Mg2Sn5Se12 (P2/m, monoclinic) by r2SCAN+rVV10 → magnetic moment per atom 0.0 μ_B/atom